C₅Ge₄W (space group R3m) / PET-OMAD-S (machine-learned potential) / volume 12.1 Å³/atom
Cl₆CuMnTl₂ (space group C2/m), spin spiral, turn angle 120° / r²SCAN (remark: doubtful) / energy relative to the parallel start 96.12 meV per Mn atom
BCaLiN₂ (space group I4̄m2) / r²SCAN / energy of formation -1.11 eV/atom
Co₂Cu₃Pd₂ (space group Imm2), -1% strain applied along the [100] axis / EAM (force field) / energy relative to the unstrained cell 0.471 meV/atom / uniaxial stress, positive in tension -1.236 GPa